Simulation summary

Compound & Space group & Theory & Mean interband ε″ (800–2500 nm) \\
\hline
Li2AuTl & F-43m & r²SCAN & 19 \\
Sc2Sn & P63/mmc & r²SCAN & 22 \\
Hf2IrIn & P4/mmm & r²SCAN & 30 \\
trigonal Zr$_{4}$Ge$_{2}$CN & P-3m1 & r²SCAN & 28 \\
tetragonal CrRh$_{2}$Ir & P4/mmm & r²SCAN & 77 \\
hexagonal Zr$_{4}$GeC$_{3}$ & P6$_{3}$/mmc & r²SCAN & 23 \\
orthorhombic CsLuAgTe$_{3}$ & Cmcm & r²SCAN+rVV10 & 6.5 \\
ZrTiB4 & Immm & r²SCAN & 33 \\
hexagonal PrPtSb & P6$_{3}$mc & r²SCAN & 20 \\
orthorhombic Nb$_{2}$Au$_{2}$Al & Cmmm & r²SCAN & 34 \\
tetragonal CaRuAl$_{4}$Si$_{2}$ & P4/mmm & r²SCAN & 25 \\
orthorhombic Hf$_{2}$Zn$_{3}$In & Fmmm & r²SCAN & 26 \\
tetragonal ScHf$_{2}$AlC & P4/mmm & r²SCAN & 4.9 \\
monoclinic La$_{2}$Rh$_{2}$Au$_{3}$ & C2/m & r²SCAN & 28 \\
La3Fe2Si2N3 & I4/mmm & r²SCAN & 8.0 \\
Rh5Zn4Ga & P4/mmm & r²SCAN & 15 \\
monoclinic CaSb$_{3}$ & C2/m & r²SCAN+rVV10 & 14 \\
La2Ni4CuP3 & P-4m2 & r²SCAN & 28 \\
tetragonal La$_{2}$Pt$_{6}$P$_{3}$ & I4$_{1}$/amd & r²SCAN & 25 \\
orthorhombic AcGa & Cmcm & r²SCAN & 34 \\
tetragonal Y$_{2}$Pd$_{4}$Pt$_{2}$B & I4/mmm & r²SCAN & 33 \\
monoclinic Sc$_{2}$ZrAu$_{6}$ & C2/m & r²SCAN & 35 \\
orthorhombic Sc$_{2}$NiCuGa$_{4}$ & Amm2 & r²SCAN & 30 \\
HfTa2Fe3 & P4/mmm & r²SCAN & 39 \\